First-principles data

We ran binary-encounter-Bethe (BEB) theory on Hartree-Fock orbitals with an ωB97M-V threshold on gaseous WCl5(NHMe) (name: pentachloro(methylamido)tungsten) (remark: not checked against measurements; Hartree-Fock's electronic state may differ from DFT's) and found that its total electron-impact ionization cross section at 10 eV is 2.75e-05 Å², its total electron-impact ionization cross section at 12 eV is 0.279 Å², its total electron-impact ionization cross section at 15 eV is 2.43 Å², its total electron-impact ionization cross section at 20 eV is 7.90 Å², its total electron-impact ionization cross section at 30 eV is 15.7 Å² and its total electron-impact ionization cross section at 50 eV is 22.2 Å².
When gaseous RuCl2(CO)3 (name: tricarbonyldichlororuthenium) is calculated with binary-encounter-Bethe (BEB) theory on Hartree-Fock orbitals with an ωB97M-V threshold (remark: not checked against measurements; Hartree-Fock's electronic state may differ from DFT's), the total electron-impact ionization cross section at 10 eV is 0.0315 Å², the total electron-impact ionization cross section at 12 eV is 0.607 Å², the total electron-impact ionization cross section at 15 eV is 2.38 Å², the total electron-impact ionization cross section at 20 eV is 5.53 Å², the total electron-impact ionization cross section at 30 eV is 11.1 Å² and the total electron-impact ionization cross section at 50 eV is 16.2 Å².
When gaseous S(OH)(OEt) (name: ethoxo(hydroxo)sulfur) is calculated with binary-encounter-Bethe (BEB) theory on Hartree-Fock orbitals with an ωB97M-V threshold (remark: not checked against measurements), the total electron-impact ionization cross section at 10 eV is 0.202 Å², the total electron-impact ionization cross section at 12 eV is 0.568 Å², the total electron-impact ionization cross section at 15 eV is 1.36 Å², the total electron-impact ionization cross section at 20 eV is 3.51 Å², the total electron-impact ionization cross section at 30 eV is 7.17 Å² and the total electron-impact ionization cross section at 50 eV is 10.5 Å².
When gaseous TaOF (name: fluorooxotantalum) is calculated with binary-encounter-Bethe (BEB) theory on Hartree-Fock orbitals with an ωB97M-V threshold (remark: not checked against measurements; Hartree-Fock's electronic state may differ from DFT's; spin-contaminated), the total electron-impact ionization cross section at 10 eV is 0.399 Å², the total electron-impact ionization cross section at 12 eV is 0.860 Å², the total electron-impact ionization cross section at 15 eV is 1.54 Å², the total electron-impact ionization cross section at 20 eV is 2.85 Å², the total electron-impact ionization cross section at 30 eV is 4.77 Å² and the total electron-impact ionization cross section at 50 eV is 6.32 Å².
We ran binary-encounter-Bethe (BEB) theory on Hartree-Fock orbitals with an ωB97M-V threshold on gaseous NiCl2(SMe2) (name: dichloro(dimethyl sulfide)nickel) (remark: not checked against measurements; its ionization threshold is unsure; Hartree-Fock's electronic state may differ from DFT's) and found that its total electron-impact ionization cross section at 10 eV is 0.0293 Å², its total electron-impact ionization cross section at 12 eV is 0.322 Å², its total electron-impact ionization cross section at 15 eV is 2.31 Å², its total electron-impact ionization cross section at 20 eV is 6.12 Å², its total electron-impact ionization cross section at 30 eV is 11.6 Å² and its total electron-impact ionization cross section at 50 eV is 16.3 Å².
We ran binary-encounter-Bethe (BEB) theory on Hartree-Fock orbitals with an ωB97M-V threshold on gaseous SeH(OtBu) (name: (tert-butoxo)hydridoselenium) (remark: not checked against measurements) and found that its total electron-impact ionization cross section at 10 eV is 0.269 Å², its total electron-impact ionization cross section at 12 eV is 0.753 Å², its total electron-impact ionization cross section at 15 eV is 2.04 Å², its total electron-impact ionization cross section at 20 eV is 5.46 Å², its total electron-impact ionization cross section at 30 eV is 10.6 Å² and its total electron-impact ionization cross section at 50 eV is 15.0 Å².
When gaseous NbBr2 (name: niobium dibromide) is calculated with binary-encounter-Bethe (BEB) theory on Hartree-Fock orbitals with an ωB97M-V threshold (remark: not checked against measurements; Hartree-Fock's electronic state may differ from DFT's), the total electron-impact ionization cross section at 10 eV is 0.216 Å², the total electron-impact ionization cross section at 12 eV is 0.712 Å², the total electron-impact ionization cross section at 15 eV is 3.11 Å², the total electron-impact ionization cross section at 20 eV is 6.48 Å², the total electron-impact ionization cross section at 30 eV is 10.2 Å² and the total electron-impact ionization cross section at 50 eV is 12.5 Å².
We ran binary-encounter-Bethe (BEB) theory on Hartree-Fock orbitals with an ωB97M-V threshold on gaseous SiH3(SMe) (name: (methanethiolato)silane) (remark: not checked against measurements) and found that its total electron-impact ionization cross section at 10 eV is 0.165 Å², its total electron-impact ionization cross section at 12 eV is 0.638 Å², its total electron-impact ionization cross section at 15 eV is 1.92 Å², its total electron-impact ionization cross section at 20 eV is 4.52 Å², its total electron-impact ionization cross section at 30 eV is 8.10 Å² and its total electron-impact ionization cross section at 50 eV is 10.6 Å².
We ran binary-encounter-Bethe (BEB) theory on Hartree-Fock orbitals with an ωB97M-V threshold on gaseous MoSCl (name: chlorosulfidomolybdenum) (remark: not checked against measurements; Hartree-Fock's electronic state may differ from DFT's) and found that its total electron-impact ionization cross section at 10 eV is 0.158 Å², its total electron-impact ionization cross section at 12 eV is 0.566 Å², its total electron-impact ionization cross section at 15 eV is 2.29 Å², its total electron-impact ionization cross section at 20 eV is 5.16 Å², its total electron-impact ionization cross section at 30 eV is 8.55 Å² and its total electron-impact ionization cross section at 50 eV is 10.9 Å².
When gaseous BCl2(SMe) (name: dichloro(methanethiolato)borane) is calculated with binary-encounter-Bethe (BEB) theory on Hartree-Fock orbitals with an ωB97M-V threshold (remark: not checked against measurements), the total electron-impact ionization cross section at 10 eV is 0.0189 Å², the total electron-impact ionization cross section at 12 eV is 0.370 Å², the total electron-impact ionization cross section at 15 eV is 1.74 Å², the total electron-impact ionization cross section at 20 eV is 4.95 Å², the total electron-impact ionization cross section at 30 eV is 9.49 Å² and the total electron-impact ionization cross section at 50 eV is 13.1 Å².
We ran binary-encounter-Bethe (BEB) theory on Hartree-Fock orbitals with an ωB97M-V threshold on gaseous SbFBr (name: bromofluoroantimony) (remark: not checked against measurements) and found that its total electron-impact ionization cross section at 10 eV is 0.225 Å², its total electron-impact ionization cross section at 12 eV is 0.583 Å², its total electron-impact ionization cross section at 15 eV is 1.92 Å², its total electron-impact ionization cross section at 20 eV is 3.96 Å², its total electron-impact ionization cross section at 30 eV is 6.63 Å² and its total electron-impact ionization cross section at 50 eV is 8.52 Å².
When gaseous PH(OH) (name: hydrido(hydroxo)phosphorus) is calculated with binary-encounter-Bethe (BEB) theory on Hartree-Fock orbitals with an ωB97M-V threshold (remark: not checked against measurements), the total electron-impact ionization cross section at 10 eV is 0.199 Å², the total electron-impact ionization cross section at 12 eV is 0.531 Å², the total electron-impact ionization cross section at 15 eV is 1.18 Å², the total electron-impact ionization cross section at 20 eV is 2.32 Å², the total electron-impact ionization cross section at 30 eV is 4.03 Å² and the total electron-impact ionization cross section at 50 eV is 5.36 Å².
We ran binary-encounter-Bethe (BEB) theory on Hartree-Fock orbitals with an ωB97M-V threshold on gaseous SbH3 (name: antimony trihydride) (remark: not checked against measurements) and found that its total electron-impact ionization cross section at 10 eV is 0.0382 Å², its total electron-impact ionization cross section at 12 eV is 0.508 Å², its total electron-impact ionization cross section at 15 eV is 1.63 Å², its total electron-impact ionization cross section at 20 eV is 3.25 Å², its total electron-impact ionization cross section at 30 eV is 5.13 Å² and its total electron-impact ionization cross section at 50 eV is 6.07 Å².
We ran binary-encounter-Bethe (BEB) theory on Hartree-Fock orbitals with an ωB97M-V threshold on gaseous S3 (name: trisulfur) (remark: not checked against measurements) and found that its total electron-impact ionization cross section at 10 eV is 0.0618 Å², its total electron-impact ionization cross section at 12 eV is 0.964 Å², its total electron-impact ionization cross section at 15 eV is 2.41 Å², its total electron-impact ionization cross section at 20 eV is 4.95 Å², its total electron-impact ionization cross section at 30 eV is 8.07 Å² and its total electron-impact ionization cross section at 50 eV is 10.2 Å².
We ran binary-encounter-Bethe (BEB) theory on Hartree-Fock orbitals with an ωB97M-V threshold on gaseous Nb(O)H2 (name: dihydridooxoniobium) (remark: not checked against measurements; Hartree-Fock's electronic state may differ from DFT's) and found that its total electron-impact ionization cross section at 10 eV is 0.148 Å², its total electron-impact ionization cross section at 12 eV is 0.365 Å², its total electron-impact ionization cross section at 15 eV is 1.31 Å², its total electron-impact ionization cross section at 20 eV is 3.06 Å², its total electron-impact ionization cross section at 30 eV is 5.14 Å² and its total electron-impact ionization cross section at 50 eV is 6.63 Å².
When gaseous guan (name: the neutral radical of the N,N'-diisopropyl-2-dimethylamidoguanidinato ligand) is calculated with binary-encounter-Bethe (BEB) theory on Hartree-Fock orbitals with an ωB97M-V threshold (remark: not checked against measurements), the total electron-impact ionization cross section at 10 eV is 0.161 Å², the total electron-impact ionization cross section at 12 eV is 0.606 Å², the total electron-impact ionization cross section at 15 eV is 2.43 Å², the total electron-impact ionization cross section at 20 eV is 8.22 Å², the total electron-impact ionization cross section at 30 eV is 17.5 Å² and the total electron-impact ionization cross section at 50 eV is 25.8 Å².
We ran binary-encounter-Bethe (BEB) theory on Hartree-Fock orbitals with an ωB97M-V threshold on gaseous NI3 (name: nitrogen triiodide) (remark: not checked against measurements) and found that its total electron-impact ionization cross section at 10 eV is 0.330 Å², its total electron-impact ionization cross section at 12 eV is 2.06 Å², its total electron-impact ionization cross section at 15 eV is 5.03 Å², its total electron-impact ionization cross section at 20 eV is 9.32 Å², its total electron-impact ionization cross section at 30 eV is 14.1 Å² and its total electron-impact ionization cross section at 50 eV is 16.9 Å².
When gaseous GeH2Br (name: bromogermyl radical) is calculated with binary-encounter-Bethe (BEB) theory on Hartree-Fock orbitals with an ωB97M-V threshold (remark: not checked against measurements), the total electron-impact ionization cross section at 10 eV is 0.168 Å², the total electron-impact ionization cross section at 12 eV is 0.588 Å², the total electron-impact ionization cross section at 15 eV is 1.99 Å², the total electron-impact ionization cross section at 20 eV is 4.20 Å², the total electron-impact ionization cross section at 30 eV is 6.82 Å² and the total electron-impact ionization cross section at 50 eV is 8.39 Å².
We ran binary-encounter-Bethe (BEB) theory on Hartree-Fock orbitals with an ωB97M-V threshold on gaseous SnCl3(acac) (name: (acetylacetonato)trichlorotin) (remark: not checked against measurements) and found that its total electron-impact ionization cross section at 10 eV is 0.0445 Å², its total electron-impact ionization cross section at 12 eV is 0.355 Å², its total electron-impact ionization cross section at 15 eV is 2.54 Å², its total electron-impact ionization cross section at 20 eV is 7.77 Å², its total electron-impact ionization cross section at 30 eV is 15.9 Å² and its total electron-impact ionization cross section at 50 eV is 23.0 Å².
We ran binary-encounter-Bethe (BEB) theory on Hartree-Fock orbitals with an ωB97M-V threshold on gaseous MgCl(NHtBu) (name: (tert-butylamido)chloromagnesium) (remark: not checked against measurements) and found that its total electron-impact ionization cross section at 10 eV is 0.360 Å², its total electron-impact ionization cross section at 12 eV is 0.787 Å², its total electron-impact ionization cross section at 15 eV is 2.66 Å², its total electron-impact ionization cross section at 20 eV is 6.85 Å², its total electron-impact ionization cross section at 30 eV is 12.8 Å² and its total electron-impact ionization cross section at 50 eV is 17.6 Å².
When gaseous V(SH)4 (name: tetrakis(sulfanyl)vanadium) is calculated with binary-encounter-Bethe (BEB) theory on Hartree-Fock orbitals with an ωB97M-V threshold (remark: not checked against measurements; its ionization threshold is unsure; Hartree-Fock's electronic state may differ from DFT's), the total electron-impact ionization cross section at 10 eV is 0.303 Å², the total electron-impact ionization cross section at 12 eV is 1.12 Å², the total electron-impact ionization cross section at 15 eV is 3.73 Å², the total electron-impact ionization cross section at 20 eV is 8.34 Å², the total electron-impact ionization cross section at 30 eV is 14.0 Å² and the total electron-impact ionization cross section at 50 eV is 18.0 Å².
We ran binary-encounter-Bethe (BEB) theory on Hartree-Fock orbitals with an ωB97M-V threshold on gaseous NbOF2 (name: difluorooxoniobium) (remark: not checked against measurements; Hartree-Fock's electronic state may differ from DFT's) and found that its total electron-impact ionization cross section at 10 eV is 0.0551 Å², its total electron-impact ionization cross section at 12 eV is 0.195 Å², its total electron-impact ionization cross section at 15 eV is 0.453 Å², its total electron-impact ionization cross section at 20 eV is 1.45 Å², its total electron-impact ionization cross section at 30 eV is 3.54 Å² and its total electron-impact ionization cross section at 50 eV is 5.62 Å².
We ran binary-encounter-Bethe (BEB) theory on Hartree-Fock orbitals with an ωB97M-V threshold on gaseous GeH(NMe2) (name: (dimethylamido)hydridogermanium) (remark: not checked against measurements) and found that its total electron-impact ionization cross section at 10 eV is 0.392 Å², its total electron-impact ionization cross section at 12 eV is 1.20 Å², its total electron-impact ionization cross section at 15 eV is 2.47 Å², its total electron-impact ionization cross section at 20 eV is 5.03 Å², its total electron-impact ionization cross section at 30 eV is 8.66 Å² and its total electron-impact ionization cross section at 50 eV is 11.4 Å².
We ran binary-encounter-Bethe (BEB) theory on Hartree-Fock orbitals with an ωB97M-V threshold on gaseous SH(OiPr) (name: hydrido(isopropoxo)sulfur) (remark: not checked against measurements) and found that its total electron-impact ionization cross section at 10 eV is 0.121 Å², its total electron-impact ionization cross section at 12 eV is 0.498 Å², its total electron-impact ionization cross section at 15 eV is 1.47 Å², its total electron-impact ionization cross section at 20 eV is 4.15 Å², its total electron-impact ionization cross section at 30 eV is 8.33 Å² and its total electron-impact ionization cross section at 50 eV is 12.0 Å².
We ran binary-encounter-Bethe (BEB) theory on Hartree-Fock orbitals with an ωB97M-V threshold on gaseous Ga(vinyl)3 (name: trivinylgallium) (remark: not checked against measurements) and found that its total electron-impact ionization cross section at 10 eV is 0.0874 Å², its total electron-impact ionization cross section at 12 eV is 1.17 Å², its total electron-impact ionization cross section at 15 eV is 3.15 Å², its total electron-impact ionization cross section at 20 eV is 6.80 Å², its total electron-impact ionization cross section at 30 eV is 12.2 Å² and its total electron-impact ionization cross section at 50 eV is 16.6 Å².
We ran binary-encounter-Bethe (BEB) theory on Hartree-Fock orbitals with an ωB97M-V threshold on gaseous TeBr3 (name: tellurium tribromide) (remark: not checked against measurements) and found that its total electron-impact ionization cross section at 10 eV is 0.143 Å², its total electron-impact ionization cross section at 12 eV is 0.899 Å², its total electron-impact ionization cross section at 15 eV is 3.56 Å², its total electron-impact ionization cross section at 20 eV is 7.93 Å², its total electron-impact ionization cross section at 30 eV is 12.9 Å² and its total electron-impact ionization cross section at 50 eV is 16.1 Å².
We ran binary-encounter-Bethe (BEB) theory on Hartree-Fock orbitals with an ωB97M-V threshold on gaseous Ir(OH)3 (name: trihydroxoiridium) (remark: not checked against measurements; Hartree-Fock's electronic state may differ from DFT's) and found that its total electron-impact ionization cross section at 10 eV is 0.143 Å², its total electron-impact ionization cross section at 12 eV is 0.496 Å², its total electron-impact ionization cross section at 15 eV is 1.31 Å², its total electron-impact ionization cross section at 20 eV is 3.20 Å², its total electron-impact ionization cross section at 30 eV is 6.44 Å² and its total electron-impact ionization cross section at 50 eV is 9.40 Å².
We ran binary-encounter-Bethe (BEB) theory on Hartree-Fock orbitals with an ωB97M-V threshold on gaseous CoMe(CO)4 (name: tetracarbonyl(methyl)cobalt) (remark: not checked against measurements; its ionization threshold is unsure; Hartree-Fock's electronic state may differ from DFT's) and found that its total electron-impact ionization cross section at 10 eV is 0.292 Å², its total electron-impact ionization cross section at 12 eV is 0.715 Å², its total electron-impact ionization cross section at 15 eV is 1.45 Å², its total electron-impact ionization cross section at 20 eV is 3.36 Å², its total electron-impact ionization cross section at 30 eV is 8.03 Å² and its total electron-impact ionization cross section at 50 eV is 13.0 Å².
We ran binary-encounter-Bethe (BEB) theory on Hartree-Fock orbitals with an ωB97M-V threshold on gaseous Zn(OH)(acac) (name: (acetylacetonato)(hydroxo)zinc) (remark: not checked against measurements) and found that its total electron-impact ionization cross section at 10 eV is 0.147 Å², its total electron-impact ionization cross section at 12 eV is 0.490 Å², its total electron-impact ionization cross section at 15 eV is 1.52 Å², its total electron-impact ionization cross section at 20 eV is 4.53 Å², its total electron-impact ionization cross section at 30 eV is 9.80 Å² and its total electron-impact ionization cross section at 50 eV is 15.0 Å².
When gaseous Mo(O)H2 (name: dihydridooxomolybdenum) is calculated with binary-encounter-Bethe (BEB) theory on Hartree-Fock orbitals with an ωB97M-V threshold (remark: not checked against measurements; Hartree-Fock's electronic state may differ from DFT's), the total electron-impact ionization cross section at 10 eV is 0.0396 Å², the total electron-impact ionization cross section at 12 eV is 0.234 Å², the total electron-impact ionization cross section at 15 eV is 0.968 Å², the total electron-impact ionization cross section at 20 eV is 2.54 Å², the total electron-impact ionization cross section at 30 eV is 4.62 Å² and the total electron-impact ionization cross section at 50 eV is 6.18 Å².
We ran binary-encounter-Bethe (BEB) theory on Hartree-Fock orbitals with an ωB97M-V threshold on gaseous IO (name: iodine monoxide) (remark: not checked against measurements) and found that its total electron-impact ionization cross section at 10 eV is 0.00969 Å², its total electron-impact ionization cross section at 12 eV is 0.413 Å², its total electron-impact ionization cross section at 15 eV is 1.28 Å², its total electron-impact ionization cross section at 20 eV is 2.63 Å², its total electron-impact ionization cross section at 30 eV is 4.41 Å² and its total electron-impact ionization cross section at 50 eV is 5.72 Å².
We ran binary-encounter-Bethe (BEB) theory on Hartree-Fock orbitals with an ωB97M-V threshold on gaseous GeMe3Br (name: bromotrimethylgermane) (remark: not checked against measurements) and found that its total electron-impact ionization cross section at 10 eV is 0.0723 Å², its total electron-impact ionization cross section at 12 eV is 0.807 Å², its total electron-impact ionization cross section at 15 eV is 2.67 Å², its total electron-impact ionization cross section at 20 eV is 6.59 Å², its total electron-impact ionization cross section at 30 eV is 11.8 Å² and its total electron-impact ionization cross section at 50 eV is 15.7 Å².